Computed values

[r2SCAN, with a core hole] NbNi4IrCuTe2 [C2/m], element: Cu: mean Cu 2p3/2 BE (with core hole) = 932.93 eV, site-to-site spread in Cu 2p3/2 binding energy (max − min) = 0.00 eV